Calculated properties

* CaAu6Ge2 in #123, neutral Va_Au (14-fold site), 36 atoms per supercell: r²SCAN average outward relaxation of the first-neighbor shell around the defect -0.039 Å, maximum host-atom displacement 0.115 Å
* Rb2AgCuBr4Cl2 in #139, neutral Cu_Ag, 40-atom supercell, elemental reference states: PET-OMat-S (machine-learned potential) formation energy -0.21 eV